{"compound": "hydroxylated monoclinic HfO2(-111) slab with a terminal OH density of 2.3 nm⁻² and a bridging OH density of 2.3 nm⁻²", "system": "reaction O-H* + Hf(NMe2)4 → O-Hf(NMe2)3* + HNMe2 (Hf(NMe2)4 = tetrakis(dimethylamido)hafnium) at a full inhibitor layer of aniline (bound by aniline + OH* → C6H6N* + H2O; 4.6 per nm²), less one molecule per cell,, supercell area 1.31 nm², p_gas = 10 Pa", "method": "transition-state theory on optB88-vdW//r2SCAN+rVV10", "remark": "not checked against measurements; a higher saddle may lie on the way; from a constrained structure, not a true saddle; with estimated vibrations", "Arrhenius activation energy referenced to the adsorbed state at 250 °C [eV]": 3.58, "log10 of the rate constant from the adsorbed state in s⁻¹ at 250 °C": -27.9, "base-10 logarithm of the reactive sticking coefficient, 250 °C": -39.0}